{"formula": "stibnite (Sb₂S₃)", "case": "r2SCAN-D4 optimized structure", "xc": "DFT-r2SCAN", "remark": "of the electrons alone, at long wavelengths", "n": 3.30, "birefringence magnitude": 0.918, "experiment": "refractive index = 4.46 (stibnite, at 589.3 nm, 293 K), size of the birefringence = 0.37 (stibnite, single crystal, at 431 nm, difference of two measured principal indices)"}
{"formula": "rock-salt BaO", "sg": "Fm3̄m", "xc": "DFT-PBEsol", "remark": "of the electrons alone, at long wavelengths", "n": 2.07, "birefringence magnitude": 0.000, "experiment": "refractive index = 1.98 (rock-salt, at 589 nm)"}
{"formula": "tetragonal scheelite BiVO₄", "sg": "I4₁/a", "xc": "RPBE", "remark": "of the electrons alone, at long wavelengths", "n": 2.61, "birefringence magnitude": 0.217, "experiment": "BiVO4 (phase not stated): refractive index = 2.45 (at 670 nm, mean index)"}
{"formula": "sphalerite-type CdTe", "xc": "r2SCAN+D3", "remark": "of the electrons alone, at long wavelengths", "n": 2.74, "birefringence magnitude": 0.000, "experiment": "refractive index = 2.74 (at 1550 nm)"}
{"formula": "livingstonite HgSb₄S₈", "xc": "PBE0", "remark": "of the electrons alone, at long wavelengths", "n": 2.63, "birefringence magnitude": 0.371}
{"formula": "spinel CdIn₂S₄", "xc": "DFT-PBE", "remark": "of the electrons alone, at long wavelengths", "n": 2.70, "birefringence magnitude": 0.000, "experiment": "refractive index = 2.55"}
{"formula": "chalcostibite CuSbS₂", "xc": "PBE+D3", "remark": "of the electrons alone, at long wavelengths", "n": 3.86, "birefringence magnitude": 0.196}
{"formula": "LiFePO4", "sg": "Pnma", "case": "on the r2SCAN+U structure", "xc": "DFT-HSE06", "remark": "on the structure from r²SCAN+U, of the electrons alone, at long wavelengths", "n": 1.71, "birefringence magnitude": 0.00981, "experiment": "refractive index = 1.7 (triphylite, at 589 nm, greatest principal value), size of the birefringence = 0.008 (triphylite)"}
{"formula": "double perovskite Sr₂InNbO₆", "sg": "P2₁/c", "xc": "revPBE+D3", "remark": "of the electrons alone, at long wavelengths", "n": 2.17, "birefringence magnitude": 0.0108}
{"formula": "Ag2MoO4", "sg": "Fd-3m", "xc": "HSE06+D3", "remark": "D3 may have made this false; of the electrons alone, at long wavelengths", "n": 2.06, "birefringence magnitude": 0.000}
{"formula": "chlorargyrite (AgCl)", "xc": "DFT-PBEsol", "remark": "of the electrons alone, at long wavelengths", "n": 2.35, "birefringence magnitude": 0.000, "experiment": "refractive index = 2.07 (chlorargyrite, at 589 nm, cubic)"}
{"formula": "BaNiF4", "sg": "Cmc21", "xc": "PBE+D3", "remark": "of the electrons alone, at long wavelengths", "n": 1.75, "birefringence magnitude": 0.207}
{"formula": "baryte (BaSO₄)", "xc": "revPBE", "remark": "of the electrons alone, at long wavelengths", "n": 1.65, "birefringence magnitude": 0.0129, "experiment": "refractive index = 1.636 (barite, at 589 nm, single value), size of the birefringence = 0.012 (baryte, single crystal, at 589 nm)"}
{"formula": "chalcopyrite CuGaS2", "sg": "I-42d", "xc": "DFT-PBE", "remark": "of the electrons alone, at long wavelengths", "n": 2.98, "birefringence magnitude": 0.00683, "experiment": "refractive index = 2.67 (chalcopyrite), size of the birefringence = 0.0057 (ne < no)"}
{"formula": "rock-salt CaO", "sg": "Fm3̄m", "xc": "B3LYP", "remark": "of the electrons alone, at long wavelengths", "n": 1.82, "birefringence magnitude": 0.000, "experiment": "refractive index = 1.838 (cubic, at 589 nm, 298 K)"}
{"formula": "BaHo₂ZnO₅", "sg": "Pnma", "xc": "PBE+D3", "remark": "of the electrons alone, at long wavelengths", "n": 2.13, "birefringence magnitude": 0.0246}